DFT results

Calculations on the reaction O-H* + Si3H8 → O-SiH(SiH3)2* + H2 on amorphous Al2O3 with 7.2 OH per nm² (1.11 nm² cell) with rev-vdW-DF2//r²SCAN+rVV10 (remark: r2SCAN+rVV10 missed its lab check on barriers; a higher saddle may lie on the way; one patch of a glass that a learned potential made; other bonds change too; the slab has a lower form) yield a transition-state energy (relative to the separated reactants) of 0.24 eV.
With r²SCAN+rVV10, we obtain for the reaction Ru(tmm)(CO)3 → C7H5O3Ru* + H* (by C-H scission; Ru(tmm)(CO)3 = tricarbonyl(trimethylenemethane)ruthenium) at a full inhibitor layer of acetic acid (bound by AcOH → C2H3O2* + ½ H2; 7.6 per nm²) on pristine Ru(0001) (1.57 nm² supercell) (remark: not checked against measurements; from a constrained structure, not a true saddle; the inhibitors move aside, over an unknown barrier) a transition-state energy (relative to the separated reactants) of 5.09 eV, an activation barrier (from the adsorbed state) of 5.48 eV and a shift of the transition-state energy by the inhibitor (inhibited less uninhibited surface, each at its best site) of 8.72 eV.
Calculations on the reaction O-H* + HfCp(NMe2)3 → O-Hf(C5H5)(NMe2)2* + HNMe2 (HfCp(NMe2)3 = (cyclopentadienyl)tris(dimethylamido)hafnium) at a full inhibitor layer of (dimethylamino)trimethylsilane (bound by SiMe3(NMe2) + H* → SiC3H9* + C2H7N; 2.5 per nm²) on amorphous HfO2 film surface with an areal OH density of 6.7/nm² (1.19 nm² supercell) with ωB97M-V//r²SCAN+rVV10 (remark: not checked against measurements; a surface atom is drawn up, over an unknown barrier; an unconfirmed saddle; one patch of a glass that a learned potential made) yield a transition-state energy (relative to the separated reactants) of 1.06 eV, an activation barrier (from the adsorbed state) of 2.08 eV and a shift of the transition-state energy by the inhibitor (inhibited less uninhibited surface, each at its best site) of 2.87 eV.
Calculations on the reaction O-[C4H12NSi]* + MoO2Cl2 → O-MoOCl2(O[C4H12NSi])* at a full inhibitor layer of bis(dimethylamino)dimethylsilane (bound by SiMe2(NMe2)2 + H* → SiC4H12N* + C2H7N; 2.0 per nm²), less one molecule per cell, on OH/NH-covered β-Si3N4(0001), with 6.0 OH nm⁻² and 6.0 NH nm⁻² (1.50 nm² supercell) with optB88-vdW//r²SCAN+rVV10 (remark: not checked against measurements; the slab has a lower form) yield a transition-state energy (relative to the separated reactants) of 1.34 eV, an activation barrier (from the adsorbed state) of 2.32 eV and a reaction energy (from the separated reactants to the adsorbed products) of -0.53 eV.
With ωB97M-V//r²SCAN+rVV10, we obtain for the reaction O-H* + Mo(cht)(CO)3 → O-Mo(CO)3(cht·H)* (Mo(cht)(CO)3 = tricarbonyl(cycloheptatriene)molybdenum) at a full inhibitor layer of bis(dimethylamino)dimethylsilane (bound by SiMe2(NMe2)2 + H* → SiC4H12N* + C2H7N; 2.1 per nm²) on amorphous SiO2 with 4.1 OH per nm² (1.45 nm² cell) (remark: not checked against measurements; one patch of a glass that a learned potential made; the slab has a lower form) a transition-state energy (relative to the separated reactants) of 0.96 eV, an activation barrier (from the adsorbed state) of 1.88 eV, a shift of the transition-state energy by the inhibitor (inhibited less uninhibited surface, each at its best site) of 0.93 eV and a reaction energy (from the separated reactants to the adsorbed products) of 0.01 eV.
Calculations on the reaction [C2H3O2]* + HfCp(OMe)3 → OMe* + [C2H3O2]Hf(C5H5)(OMe)2* (HfCp(OMe)3 = (cyclopentadienyl)trimethoxohafnium) at a full inhibitor layer of acetic acid (bound by AcOH → C2H3O2* + ½ H2; 7.4 per nm²) on pristine W(110) (1.48 nm² supercell) with optB88-vdW//r²SCAN+rVV10 (remark: not checked against measurements; from a constrained structure, not a true saddle) yield a transition-state energy (relative to the separated reactants) of 4.66 eV and an activation barrier (from the adsorbed state) of 5.36 eV.
With r²SCAN+rVV10, we obtain for the reaction MoCl5 → MoCl4* + Cl* at a full inhibitor layer of acetylacetone (enol) (bound by Hacac → C5H7O2* + ½ H2; 3.4 per nm²) on bare TiN(100) slab (1.78 nm² supercell) (remark: not checked against measurements) a transition-state energy (relative to the separated reactants) of -1.43 eV and a shift of the transition-state energy by the inhibitor (inhibited less uninhibited surface, each at its best site) of 4.19 eV.
With r²SCAN+rVV10, we obtain for the reaction Si-O + HBr → Si-Br + H-O of one molecule with one Si-O bond in phosphosilicate glass (P/Si molar ratio 0.125, simulated as Si32P4O74) (one scissile bond of 1.63 Å selected for a low-lying transition state, with 4 O around the target Si and 2 Si around the leaving O, whose other bond is at 126° to it) (remark: barely checked against measurements; the glass is a bond-switching model; probably about 0.2 eV too low, to judge by coupled cluster on molecules; the attacked bond doesn't fully break) a transition-state energy (relative to the free gas and the empty glass) of 0.70 eV and an activation barrier (from the molecule's lowest state beside the bond) of 1.08 eV.